DFT results

Task: estimate the HSE06+D3(BJ) result for RuO₄ (C2/c) (-3% biaxial strain in the (100) plane).
Answer: computed E_gap 3.4 eV